Computed values

DFT (r2SCAN) predicts that Nb segregant at the Σ11 (113)[1$\bar{1}$0] STGB in fcc Rh (solute on the Rh site 1.3 Å away from the interface plane, boundary area of 0.84 nm² per solute atom) (remark: this method missed its lab check) has an E$_{seg}$ vs. substitutional solute in bulk Rh (E$_{seg}$ < 0: segregation favored) of -0.05 eV.